DFT (r2SCAN) predicts that Bi1 Lu1 Pd1 (space group F-43m) (lattice parameters set to LuNiBi values) has a computed bandgap energy of 0.18 eV. LAK predicts that KNiFeAs2 (space group I-4m2) has a computed bandgap energy of 0.00 eV. DFT (r2SCAN) predicts that Ag3 Rh3 Sb2 (space group P4mm) has a computed bandgap energy of 0.00 eV. DFT (r2SCAN) gives Ca1 P1 S1 Y1 (space group P4/mmm) a computed bandgap energy of 0.23 eV. DFT-PBE predicts that Ga1 P2 Y1 (space group P3m1) (lattice parameters set to InGaP2 values) has a computed bandgap energy of 0.67 eV. PW91 gives Br1 Na1 (space group Pm-3m) a computed bandgap energy of 3.01 eV. Experimentally, Br1 Na1 (NaCl structure, Fm-3m) has a band gap of 7.5 eV. DFT (r2SCAN) gives L21 LaCu2In a computed bandgap energy of 0.00 eV. HSE06@PBE gives C8 Si7 Sn1 (space group P3m1) a computed bandgap energy of 1.75 eV.